Calculated properties

Ti substituting for Ga in GaP (gallium phosphide) (charge -1, spin 1, about Td symmetry, nucleus: P with 3 Ga at 2.33 Å and 1 Ti at 2.45 Å, 2.45 Å from the atom with the most spin, mean of 4 alike) was studied in PBEsol on HSE06 geometries (remark: the isotropic part lacks core polarization; in a test radical the isotropic part was over 25% off the all-electron value), where its isotropic hfcc a(³¹P) equals -41.3 MHz and its ³¹P dipolar HFC A$_{dip}$ (A∥ = A$_{iso}$ + 2A_dip) equals -1.63 MHz.